## a-SiO₂ (4.1 OH/nm²), band of the bend of CH bonded to two C and Hf (mixed with the C-C stretch of CH bonded to two C and Hf; antisymmetric deformation of CH3 bonded to N; the highest in wavenumber of 6 such; 3 modes per cell) at the reacting site before the step O-H* + (O)2Hf(C5H5)(NMe2)* → (O)3Hf(C5H5)* + HNMe2 (earlier: HfCp(NMe2)3 binds at O-H and loses NMe2 as HNMe2, then the grafted group loses NMe2 as HNMe2 to another O-H), 1.5 nm² supercell
DFT-PBEsol results
remark: not checked against measurements; one small patch, and a learned potential made the glass
infrared intensity (per cell, field normal to the surface): 2.4 km/mol